DFT results

In5Mg2 (P4/mbm) was studied in r2SCAN, where its energy of formation equals -0.10 eV/atom.